Crystal  Space group  Case  Theory  Remark  Result
Hf5Zr2NbN8  Pm, #6  O_N (site 4 of 8), 12.5% O-doped  GGA-PBE  -  DOS near EF (about ±0.4 eV) 0.309 states/eV per atom
CoNiSi4  R-3m, #166  Pt_Ni, 1-in-4 replacement  GGA-PBEsol  -  DOS near EF (about ±0.4 eV) 0.202 states/eV per atom
PtSeTe  P3m1, #156  -  SCAN  doubtful  DOS near EF (about ±0.4 eV) 0.280 states/eV per atom
Pt9AuHg2P2  Cmmm, #65  intermediate pair  GGA-PBEsol  -  DOS near EF (about ±0.4 eV) 0.350 states/eV per atom; pair interaction energy (negative = attractive) 0.033 eV
PtTe2 (platinum ditelluride)  P-3m1, #164  Br_Te, 1-in-18 replacement  GGA-PBEsol  -  DOS near EF (about ±0.4 eV) 0.394 states/eV per atom
ZrN  P63/mmc  C substituting for N, 25% C  r2SCAN meta-GGA  -  DOS near EF (about ±0.4 eV) 0.261 states/eV per atom
Si2SnGe  P4/mmm  -  AM05  -  DOS near EF (about ±0.4 eV) 0.578 states/eV per atom
Cu4MnCdSn2S8  Amm2  -  RPBE  -  DOS near EF (about ±0.4 eV) 0.106 states/eV per atom; spin polarisation in the vicinity of the Fermi level 2.12 %; highest spin moment of any atom 4.084 Bohr magnetons
Li5ScN2Te  No. 123  Hg substituting for Sc, on 1 of 4 sublattice sites  optB88-vdW  doubtful  DOS near EF (about ±0.4 eV) 0.154 states/eV per atom
TiTaC2  Pmmn, #59  Hf_Ti, 1-in-8 replacement  r2SCAN meta-GGA  -  DOS near EF (about ±0.4 eV) 0.282 states/eV per atom
AuSn2In2  C2  -  r2SCAN meta-GGA  -  DOS near EF (about ±0.4 eV) 0.380 states/eV per atom
Ni3InBi  P-6m2  neutral In vacancy, 30-atom cell  GGA-PBE  -  DOS near EF (about ±0.4 eV) 0.785 states/eV per atom
AgAlTe2 (silver aluminum telluride)  R-3m, #166  -  GGA-PBE  doubtful  DOS near EF (about ±0.4 eV) 0.337 states/eV per atom
Ni2Si (dinickel silicide)  Fmmm, #69  -  r2SCAN meta-GGA  -  DOS near EF (about ±0.4 eV) 0.452 states/eV per atom
Zr2NbMoN4  Pmm2  neutral Zr vacancy (site 2 of 2), 32-atom cell  DFT-LDA  -  DOS near EF (about ±0.4 eV) 0.367 states/eV per atom
MoRu  P-6m2  under +1.6% of biaxial strain in the (0001) plane  GGA-PBEsol  -  DOS near EF (about ±0.4 eV) 0.995 states/eV per atom